DFT results

Ge1 Se1, sheet, -2% biaxial strain in its plane
functional: HSE06@PBE
electron affinity: 3.07 eV